Computed values

crystal, space group, case, method, result
KBa3Ta4O12, Im-3m, -, r2SCAN, minimum plasma frequency over polarization directions 4.34 eV; ratio of the two largest principal plasma energies (smaller/larger) 1; planar-surface αs 40 %; visible light transmission (VLT) at 10 nm film thickness 96 %; negative of the ratio of the real to the imaginary part of the permittivity at 633 nm 2.72; optical reflectivity at a wavelength of 633 nm 70 %
(001)-oriented tetragonal Nb4N3 surface, -, -, r2SCAN, surface energy 1.83 J/m2
wurtzite-derived Zn3WN4, -, -, HSE06, magnetic moment 0.00 Bohr magnetons per atom
CdAlAsSe, P3m1, -, r2SCAN, magnetic moment 0.00 Bohr magnetons per atom
(100)-oriented Be2SiS4 surface, I-42m, -, r2SCAN, surface energy 0.48 J/m2
Pt2SnSiSe2, P21, -, r2SCAN+rVV10, magnetic moment 0.00 Bohr magnetons per atom
(210)-oriented LiGaGe2N4 surface, Pc, -, r2SCAN, surface energy 1.97 J/m2
Si3C2S2, P42/nmc, -, r2SCAN+D4, volumetric mass density 2.82 g/cm^3; decomposition energy ΔEd (compound minus competing phases) 89 meV atom⁻¹
BaW6O12, R-3, "temperature: 300, grain: 50, mass of: Ba, mass: 24.0", "Boltzmann equation in r2SCAN, with Ba's mass set to 24", "direction-averaged κL (50 nm grains, 300 K, r²SCAN phonon BTE, one element's mass changed) 2.68 W m-1 K-1"
Mn6Al5Si6, Pmm2, -, r2SCAN+rVV10, cell volume per atom 12.4 Å3/atom
Be4BN2, P-3m1, -, r2SCAN, cell volume per atom 6.9 Å3/atom
(110)-oriented Li2Cu7V3Te12 surface, Cmm2, -, r2SCAN, surface energy 0.51 J/m2